Computed values

Compound & System & Theory & Remark & Mean distance from Cl to 2 Si neighbours (for the defect's Cl, 64-site cell, one k-point) [Å] \\
\hline
elemental silicon (Si) & $\mathrm{Cl_{i}}$ defect, charge +1, C2 symmetry & HSE06 at r2SCAN's lattice & further local modes may be missing & 2.137 \\